Simulation summary

compound & symmetry & method & screening parameter μ [Å⁻¹] \\
\hline
In4Ge4Si4AsP3 & Cm, no. 8 & a fit to the RPA's screening (on r2SCAN's bands) & 1.20 \\
Rh2O3 & Ia-3, no. 206 & a fit to the RPA's screening (on r2SCAN's bands) & 1.45 \\
GaAlSb2 & P-4m2, no. 115 & a fit to the RPA's screening (on r2SCAN's bands) & 1.14 \\
Sb2S5 & P21, no. 4 & a fit to the RPA's screening (on r2SCAN's bands) & 1.19 \\
Ca3PbS4 & I4/mmm & a fit to the RPA's screening (on r2SCAN's bands) & 1.24 \\
KBiTi2O6 & R3, no. 146 & a fit to the RPA's screening (on r2SCAN's bands) & 1.41 \\
Rb2SnTe4 & C2/m, no. 12 & a fit to the RPA's screening (on r2SCAN's bands) & 1.06 \\
α-NaAlO2 & R-3m & a fit to the RPA's screening (on r2SCAN's bands) & 1.45 \\
BeSi3As2 & I-4m2 & a fit to the RPA's screening (on r2SCAN's bands) & 1.23 \\
SrBiScHfO6 & Pc, no. 7 & a fit to the RPA's screening (on r2SCAN's bands) & 1.40 \\
BeSiN2 & P-4m2, no. 115 & a fit to the RPA's screening (on r2SCAN's bands) & 1.49 \\
AgMgBe2AlTe5 & P1, no. 1 & a fit to the RPA's screening (on r2SCAN's bands) & 1.17 \\
AgZn2InSe4 & I-42m & a fit to the RPA's screening (on r2SCAN's bands) & 1.19 \\
In3Ga4AlSe12S8 & P1, no. 1 & a fit to the RPA's screening (on r2SCAN's bands) & 1.19 \\
Zn3Se2Cl2 & P-4m2, no. 115 & a fit to the RPA's screening (on r2SCAN's bands) & 1.19 \\
TlYS2 & R-3m & a fit to the RPA's screening (on r2SCAN's bands) & 1.24 \\
Cs3RbTe3S3 & P1, no. 1 & a fit to the RPA's screening (on r2SCAN's bands) & 1.13 \\
Bi4Au2O9 & P-421c & a fit to the RPA's screening (on r2SCAN's bands) & 1.32 \\
Li2TaNbO4 & Pmma, no. 51 & a fit to the RPA's screening (on r2SCAN's bands) & 1.41 \\
sulvanite-type Cu3TaSe4 & P-43m, no. 215 & a fit to the RPA's screening (on r2SCAN's bands) & 1.26 \\
CuBS2 & Pna21 & a fit to the RPA's screening (on r2SCAN's bands) & 1.38 \\
PbSnS2 & Pmc21, no. 26 & a fit to the RPA's screening (on r2SCAN's bands) & 1.22 \\
AlRhO3 & P63/mmc & a fit to the RPA's screening (on r2SCAN's bands) & 1.47 \\
Mg2ThSiN4 & P3121, no. 152 & a fit to the RPA's screening (on r2SCAN's bands) & 1.36 \\
SrThAs2 & R-3m, no. 166 & a fit to the RPA's screening (on r2SCAN's bands) & 1.23 \\
Li2SrPbV2O8 & P-4 & a fit to the RPA's screening (on r2SCAN's bands) & 1.31 \\
SrMg(TeO3)2 & P21/c, no. 14 & a fit to the RPA's screening (on r2SCAN's bands) & 1.34 \\
BeAl2GeN4 & I-42m, no. 121 & a fit to the RPA's screening (on r2SCAN's bands) & 1.43 \\
Rb2TaSbO6 & Fm-3m, no. 225 & a fit to the RPA's screening (on r2SCAN's bands) & 1.44 \\
Cs4NiPdSbP3 & Amm2 & a fit to the RPA's screening (on r2SCAN's bands) & 1.13 \\
ScAlF6 & R-3, no. 148 & a fit to the RPA's screening (on r2SCAN's bands) & 1.44 \\
chalcopyrite MgSiAs2 & I-42d & a fit to the RPA's screening (on r2SCAN's bands) & 1.16 \\